When C2H6OSe (P-1, #2) is calculated with r²SCAN+rVV10, the Se 4p electron count per atom (filled states) is 2.7 and the occupied Se 4p band center relative to the valence band maximum is -3.99 eV. We ran DFT-r2SCAN on CsCl-type YAu and found that its Y 4d electron count per atom (filled states) is 2.1, its barycentre of the filled part of the Y 4d band referenced to the Fermi energy is -2.62 eV, its Au 5d electron count per atom (filled states) is 9.6 and its barycentre of the filled part of the Au 5d band referenced to the Fermi energy is -5.04 eV. We ran DFT-r2SCAN on AcBeH5 (R-3c) and found that its Ac 6d electron count per atom (filled states) is 1.7, its occupied Ac 6d band center relative to the valence band maximum is -3.04 eV, its Ac 5f electron count per atom (filled states) is 0.5, its occupied Ac 5f band center relative to the valence band maximum is -2.00 eV, its H 1s electron count per atom (filled states) is 1.0 and its occupied H 1s band center relative to the valence band maximum is -2.90 eV. We ran DFT-r2SCAN on Sc2Ru3Ga5 (C2/c, #15) and found that its Sc 3d electron count per atom (filled states) is 1.8, its barycentre of the filled part of the Sc 3d band referenced to the Fermi energy is -1.96 eV, its Ru 4d electron count per atom (filled states) is 7.5, its barycentre of the filled part of the Ru 4d band referenced to the Fermi energy is -2.16 eV, its Ga 4s electron count per atom (filled states) is 1.1 and its barycentre of the filled part of the Ga 4s band referenced to the Fermi energy is -6.86 eV. We ran DFT-r2SCAN on RbNbWO6 (Imma, #74) and found that its O 2p electron count per atom (filled states) is 4.9 and its occupied O 2p band center relative to the valence band maximum is -2.18 eV. When CeTe4Br6 (C2/m, #12) is calculated with r²SCAN+rVV10, the Br 4p electron count per atom (filled states) is 5.3 and the occupied Br 4p band center relative to the valence band maximum is -1.63 eV. When CaLaSbTe (R3m, #160) is calculated with r²SCAN+rVV10, the La 5d electron count per atom (filled states) is 1.9, the La 4f electron count per atom (filled states) is 0.2, the occupied La 4f band center relative to the valence band maximum is -1.08 eV, the Sb 5s electron count per atom (filled states) is 1.6, the occupied Sb 5s band center relative to the valence band maximum is -8.06 eV and the Sb 5p electron count per atom (filled states) is 4.3. We ran DFT-r2SCAN on LaMgB3O7 (Cmme, #67) and found that its La 5d electron count per atom (filled states) is 1.1, its occupied La 5d band center relative to the valence band maximum is -2.75 eV, its La 4f electron count per atom (filled states) is 0.2, its occupied La 4f band center relative to the valence band maximum is -1.65 eV, its B 2p electron count per atom (filled states) is 1.0 and its occupied B 2p band center relative to the valence band maximum is -5.16 eV. When C15H17AgN2O2S (P-1, #2) is calculated with r²SCAN+rVV10, the N 2p electron count per atom (filled states) is 3.8, the occupied N 2p band center relative to the valence band maximum is -4.38 eV, the H 1s electron count per atom (filled states) is 0.7, the occupied H 1s band center relative to the valence band maximum is -5.16 eV, the S 3p electron count per atom (filled states) is 1.5 and the occupied S 3p band center relative to the valence band maximum is -7.29 eV. When Hf3Ni3PdAs4 (Pm) is calculated with DFT-r2SCAN, the As 4s electron count per atom (filled states) is 1.5, the barycentre of the filled part of the As 4s band referenced to the Fermi energy is -12.31 eV, the As 4p electron count per atom (filled states) is 3.8 and the barycentre of the filled part of the As 4p band referenced to the Fermi energy is -4.48 eV. When (O2)SnF5 (C2, #5) is calculated with r²SCAN+rVV10, the F 2p electron count per atom (filled states) is 5.6 and the occupied F 2p band center relative to the valence band maximum is -1.62 eV. When NaLaSn2Se4 (P2/m) is calculated with r²SCAN+rVV10, the Se 4p electron count per atom (filled states) is 4.7 and the occupied Se 4p band center relative to the valence band maximum is -2.68 eV.